{"formula": "Sn2TeSe6", "sg": "#162", "case": "fixed Sn2TeS6 cell", "xc": "r2SCAN", "electronic density of states near the Fermi level (within about 0.2 eV) [states/eV per atom]": 0.043}